| formula | system | theory | remark | result |
|---|---|---|---|---|
| amorphous In2O3 | In atom (bonded to 5 O; 3.94 Å from the defect) at an O vacancy holding two H (charge 0; as two H on metals; the missing O was bonded to 4 In; nearest metals In at 2.1 Å, In at 2.2 Å, In at 2.4 Å, In at 2.9 Å and In at 3.9 Å) | r2SCAN meta-GGA | such values missed their lab check, which had only other elements; a learned potential made the glass; the sign means little, as η is near 1 | quadrupole coupling C_Q of ¹¹⁵In -162 MHz; field-gradient asymmetry η 0.95 |
| orthorhombic Pmc2₁ MgZnO<sub>2</sub> with Al at 2.6×10²¹ cm⁻³ on 12.5% of Mg sites | ordered alloy supercell, periodic charge-neutral doping, pristine r2SCAN lattice constants, SOC not included | HSE06 on r2SCAN geometries | not checked against measurements | Fermi level above the conduction band edge 1.677 eV |